Calculated properties

| crystal | functional | remark | ΔG<sub>ads</sub> (harmonic approximation, 200 °C, 10 Pa) [eV] | ΔG<sub>ads</sub> (harmonic approximation, 300 °C, 10 Pa) [eV] | ΔG<sub>ads</sub> (harmonic approximation, 400 °C, 10 Pa) [eV] |
|---|---|---|---|---|---|
| MoO<sub>2</sub>/Mo(321) adsorption system | optB88-vdW//rev-vdW-DF2 | the same calculation in rev-vdW-DF2 missed its lab check on binding energies | -6.10 | -5.80 | -5.51 |